First-principles data

pilsenite (Bi4Te3) [R-3m], (10-14)-oriented surface by LDA => work function 4.48 eV
ScCu2P2 [P-3m1] by r2SCAN with the coupling to phonons => Sommerfeld coefficient γ in r2SCAN, with any correction for spin-orbit coupling 6.34 mJ/(mol K²)